Simulation summary

With r²SCAN, we obtain for the (211) surface of FeAl (Pm-3m) (16.2 Å slab, relaxed in the 1×1 cell, a cut that shares one atomic plane's atoms between the two sides, with Al outermost on one side and Fe on the other, on the side cut with Fe outermost, for the Al atom 1.87 Å below the outermost atom) (remark: a lower, probably false magnetic state was set aside) an outward displacement from the ideal bulk position of -0.01 Å, an in-plane shift Δr_∥ from the bulk lattice site of 0.07 Å, a partial charge from Bader analysis of 1.93 e and a shortest aluminum-iron distance of 2.414 Å.
Calculations on the open step along [11-2] on the Ti-ended (111) surface of TiN (Fm-3m) (unreconstructed, one layer high, from the vicinal (153) surface with terraces 4.5 Å wide, second lowest-energy edge termination in PBEsol at midway chemical potentials, whose least coordinated atom is Ti with 2 neighbours, stoichiometric, for the Ti atom with 2 neighbours within 2.53 Å) with GGA-PBEsol yield a displacement Δz from the ideal bulk site along the outward normal of the vicinal surface of -0.18 Å, an average change from bulk in the lengths of bonds to neighboring atoms of -7.7 % and an occupied d-band center relative to the Fermi level of -2.22 eV.
With GGA-PBEsol, we obtain for a kink on the close-packed B-type step (triangular microfacet) on the (111) surface of cubic Al (Fm3̄m) (unreconstructed, from the vicinal (13 15 7) surface with kinks 9.9 Å apart and terraces 8.2 Å wide, for the Al atom with 8 neighbours within 3.41 Å) a displacement Δz from the ideal bulk site along the outward normal of the vicinal surface of 0.01 Å and an average change from bulk in the lengths of bonds to neighboring atoms of -0.1 %.
With r²SCAN, we obtain for the (101) surface plane of monoclinic hafnium oxide (HfO₂) (P2₁/c) (baddeleyite structure, axes a < b < c, β = 100°, 16.8 Å slab, relaxed in the 1×1 cell, cut between atomic planes 1.10 Å apart, with O outermost on both sides, for the O atom 0.21 Å below the outermost atom) an outward displacement from the ideal bulk position of -0.03 Å, an in-plane shift Δr_∥ from the bulk lattice site of 0.18 Å, a partial charge from Bader analysis of -1.32 e and a shortest oxygen-hafnium distance of 2.039 Å.
Calculations on the cubic intermetallic CuPd(111) surface (Pm3̄m) (15.5 Å slab, relaxed in the 1×1 cell, cut between atomic planes 0.86 Å apart, with Cu outermost on one side and Pd on the other, on the side cut with Pd outermost, for the Cu atom 2.48 Å below the outermost atom) with r²SCAN yield an outward displacement from the ideal bulk position of -0.03 Å, an in-plane shift Δr_∥ from the bulk lattice site of 0.00 Å, a partial charge from Bader analysis of 0.27 e and a shortest copper-palladium distance of 2.48 Å.
Calculations on the (0001) surface plane of hexagonal zinc sulfide (ZnS) (P6₃mc) (wurtzite structure, 18.8 Å slab, relaxed in the 1×1 cell, cut between atomic planes 2.34 Å apart, with Zn outermost on one side and S on the other, on the side cut with S outermost, for the Zn atom 0.74 Å below the outermost atom) with r²SCAN (remark: may depend on the slab's thickness) yield an outward displacement from the ideal bulk position of 0.09 Å, an in-plane shift Δr_∥ from the bulk lattice site of 0.00 Å, a partial charge from Bader analysis of 0.94 e and a shortest zinc-sulfur distance of 2.32 Å.
With r²SCAN, we obtain for the hexagonal intermetallic IrAl₃(112̄0) surface (P6₃/mmc) (Na3As-type structure, 17.1 Å slab, relaxed in the 1×1 cell, cut between atomic planes 2.13 Å apart, with Ir and Al outermost on both sides, for the Al atom 2.31 Å below the outermost atom) an outward displacement from the ideal bulk position of -0.03 Å, an in-plane shift Δr_∥ from the bulk lattice site of 0.05 Å, a partial charge from Bader analysis of 1.97 e and a shortest aluminum-iridium distance of 2.358 Å.
With r²SCAN, we obtain for the (101̄1) surface plane of hexagonal titanium boride (TiB₂) (P6/mmm) (AlB2-type structure, 16.3 Å slab, relaxed in the 1×1 cell, cut between atomic planes 1.36 Å apart, with B outermost on both sides, for the B atom 0.47 Å below the outermost atom) an outward displacement from the ideal bulk position of 0.12 Å, an in-plane shift Δr_∥ from the bulk lattice site of 0.02 Å, a partial charge from Bader analysis of -0.60 e and a d_min(B-B) of 1.704 Å.
Calculations on the (10-10) surface of Y (P63/mmc) (16.0 Å slab, relaxed in the 1×1 cell, cut between atomic planes 2.13 Å apart, for the outermost Y atom) with r²SCAN (remark: a lower, probably false magnetic state was set aside) yield an outward displacement from the ideal bulk position of -0.10 Å, an in-plane shift Δr_∥ from the bulk lattice site of 0.00 Å and a d_min(Y-Y) of 3.56 Å.
With GGA-PBEsol, we obtain for the [010] step on the (100) surface of cubic Co (Fm3̄m) (unreconstructed, one layer high, from the vicinal (401) surface with terraces 6.9 Å wide, for the Co atom with 6 neighbours within 2.94 Å) a displacement Δz from the ideal bulk site along the outward normal of the vicinal surface of -0.13 Å, an average change from bulk in the lengths of bonds to neighboring atoms of -3.0 %, an occupied d-band center relative to the Fermi level of -2.08 eV and an atomic magnetic moment of 1.90 μ_B.
Calculations on the step along the [011̄] direction, of the type produced by an offcut toward (111), on the (211)-oriented surface of cubic W (Im3̄m) (unreconstructed, one layer high, from the vicinal (322) surface with terraces 9.1 Å wide, for the W atom with 13 neighbours within 3.28 Å) with GGA-PBEsol yield a displacement Δz from the ideal bulk site along the outward normal of the vicinal surface of 0.12 Å, an average change from bulk in the lengths of bonds to neighboring atoms of -0.6 % and an occupied d-band center relative to the Fermi level of -2.83 eV.
Calculations on a kink in the [001]-oriented step on the (110) surface of cubic Ta (Im3̄m) (unreconstructed, from the vicinal (10 5 -1) surface with kinks 8.2 Å apart and terraces 7.0 Å wide, mean over the Ta atoms with 13 neighbours within 3.41 Å) with GGA-PBEsol yield a displacement Δz from the ideal bulk site along the outward normal of the vicinal surface of -0.06 Å, an average change from bulk in the lengths of bonds to neighboring atoms of -1.1 % and an occupied d-band center relative to the Fermi level of -1.85 eV.
Calculations on the (111) surface plane of cubic hafnium carbide (HfC) (Fm3̄m) (16.1 Å slab, relaxed in the 1×1 cell, cut between atomic planes 1.34 Å apart, with Hf outermost on one side and C on the other, on the side cut with C outermost, for the C atom 1.91 Å below the outermost atom) with r²SCAN (remark: r2SCAN probably overstates the clean faces' magnetism; may depend on the slab's thickness) yield an outward displacement from the ideal bulk position of 0.01 Å, an in-plane shift Δr_∥ from the bulk lattice site of 0.00 Å, a partial charge from Bader analysis of -1.68 e, a d_min(C-C) of 1.91 Å and an atomic magnetic moment of 0.00 μ_B.
With r²SCAN, we obtain for the (01-12) surface of LiTaO3 (R3c) (LiNbO3-type structure, 18.7 Å slab, relaxed in the 1×1 cell, cut between atomic planes 1.03 Å apart, with Li outermost on one side and O on the other, on the side cut with O outermost, for the O atom 2.48 Å below the outermost atom) (remark: may depend on the slab's thickness) an outward displacement from the ideal bulk position of 0.13 Å, an in-plane shift Δr_∥ from the bulk lattice site of 0.06 Å, a partial charge from Bader analysis of -1.25 e and a shortest oxygen-tantalum distance of 1.837 Å.
With r²SCAN, we obtain for the (101̄0) surface plane of hexagonal zirconium boride (ZrB₂) (P6/mmm) (AlB2-type structure, 16.5 Å slab, relaxed in the 1×1 cell, cut between atomic planes 0.91 Å apart, with B outermost on one side and Zr on the other, on the side cut with Zr outermost, for the B atom 1.75 Å below the outermost atom) (remark: r2SCAN probably overstates the clean faces' magnetism) an outward displacement from the ideal bulk position of 0.02 Å, an in-plane shift Δr_∥ from the bulk lattice site of 0.00 Å, a partial charge from Bader analysis of -0.84 e and a d_min(B-B) of 1.82 Å.
With r²SCAN, we obtain for the (0001) surface of AlN (P63mc) (wurtzite structure, 19.9 Å slab, relaxed in the 1×1 cell, cut between atomic planes 1.90 Å apart, with Al outermost on one side and N on the other, on the side cut with Al outermost, for the N atom 0.58 Å below the outermost atom) (remark: may depend on the slab's thickness) an outward displacement from the ideal bulk position of 0.00 Å, an in-plane shift Δr_∥ from the bulk lattice site of 0.00 Å, a partial charge from Bader analysis of -2.51 e, a shortest nitrogen-aluminum distance of 1.885 Å and an atomic magnetic moment of 0.11 μ_B.
With r²SCAN, we obtain for the (111) surface plane of cubic indium arsenide (InAs) (F4̄3m) (21.2 Å slab, relaxed in the 1×1 cell, cut between atomic planes 2.65 Å apart, with In outermost on one side and As on the other, on the side cut with In outermost, for the outermost In atom) (remark: may depend on the slab's thickness) an outward displacement from the ideal bulk position of 0.01 Å, an in-plane shift Δr_∥ from the bulk lattice site of 0.00 Å, a partial charge from Bader analysis of 0.60 e, a shortest indium-arsenic distance of 2.635 Å and an atomic magnetic moment of 0.19 μ_B.
Calculations on the hexagonal SiC(0001) surface (P6₃mc) (6H polytype, 30.2 Å slab, relaxed in the 1×1 cell, cut between atomic planes 1.89 Å apart, with Si outermost on one side and C on the other, on the side cut with Si outermost, for the C atom 0.61 Å below the outermost atom) with r²SCAN (remark: may depend on the slab's thickness) yield an outward displacement from the ideal bulk position of 0.01 Å, an in-plane shift Δr_∥ from the bulk lattice site of 0.00 Å, a partial charge from Bader analysis of -2.74 e, a shortest carbon-silicon distance of 1.88 Å and an atomic magnetic moment of 0.09 μ_B.
With GGA-PBEsol, we obtain for an A-step kink (close-packed edge, square microfacet) on (111) terraces of cubic Pt (Fm3̄m) (unreconstructed, from the vicinal (659) surface with kinks 9.7 Å apart and terraces 9.1 Å wide, for the Pt atom with 11 neighbours within 3.32 Å) a displacement Δz from the ideal bulk site along the outward normal of the vicinal surface of 0.11 Å, an average change from bulk in the lengths of bonds to neighboring atoms of 0.4 % and an occupied d-band center relative to the Fermi level of -3.10 eV.
With r²SCAN, we obtain for the trigonal SiO₂(011̄1) surface (P3₁21) (α-quartz structure, 16.7 Å slab, relaxed in the 1×1 cell, cut between atomic planes 0.94 Å apart, with O outermost on both sides, for the O atom 0.71 Å below the outermost atom) (remark: the slab may have begun to change phase, so it may depend on the thickness; the clean faces are a reconstruction, which may need heat to form; may depend on the slab's thickness; the indices depend on the axes' setting, which may be turned 180° about c from the usual one) an outward displacement from the ideal bulk position of 0.81 Å, an in-plane shift Δr_∥ from the bulk lattice site of 0.85 Å, a partial charge from Bader analysis of -1.62 e and a shortest oxygen-silicon distance of 1.611 Å.
Calculations on the tetragonal intermetallic TiAl₃(001) surface (I4/mmm) (D022 structure, 17.1 Å slab, relaxed in the 1×1 cell, cut between atomic planes 2.14 Å apart, with Al outermost on one side and Ti and Al on the other, on the side cut with Ti and Al outermost, for the Al atom 0.06 Å below the outermost atom) with r²SCAN (remark: r2SCAN probably overstates the clean faces' magnetism) yield an outward displacement from the ideal bulk position of -0.10 Å, an in-plane shift Δr_∥ from the bulk lattice site of 0.00 Å, a partial charge from Bader analysis of -0.49 e, a shortest aluminum-titanium distance of 2.703 Å and an atomic magnetic moment of 0.00 μ_B.
Calculations on the (101̄0) surface plane of trigonal hafnium sulfide (HfS₂) (P3̄m1) (1T polytype, 15.7 Å slab, relaxed in the 1×1 cell, cut between atomic planes 1.05 Å apart, with S outermost on both sides, for the Hf atom 1.29 Å below the outermost atom) with r2SCAN+rVV10 (remark: may depend on the slab's thickness) yield an outward displacement from the ideal bulk position of -0.07 Å, an in-plane shift Δr_∥ from the bulk lattice site of 0.32 Å, a partial charge from Bader analysis of 2.14 e and a shortest hafnium-sulfur distance of 2.426 Å.
Calculations on the (011̄2) surface plane of hexagonal tantalum nitride (TaN) (P6̄m2) (WC-type structure, 16.3 Å slab, relaxed in the 1×1 cell, cut between atomic planes 0.42 Å apart, with N outermost on one side and Ta on the other, on the side cut with Ta outermost, for the outermost Ta atom) with r²SCAN (remark: r2SCAN probably overstates the clean faces' magnetism) yield an outward displacement from the ideal bulk position of -0.11 Å, an in-plane shift Δr_∥ from the bulk lattice site of 0.01 Å, a partial charge from Bader analysis of 0.97 e, a shortest tantalum-nitrogen distance of 2.119 Å and an atomic magnetic moment of 0.46 μ_B.